Simulation summary

We ran r²SCAN+rVV10 on a-Al₂₁.₇Hf₁₅.₉Si₄.₂O₂₉.₁N₂₉.₁ (remark: a learned potential made the glass; this method failed its lab check; its conductivities tend to be low) and found that its Allen–Feldman (AF) thermal conductivity at T = 300 K is 0.838 W m⁻¹ K⁻¹ and its heat diffusivity at 300 K is 0.354 mm²/s.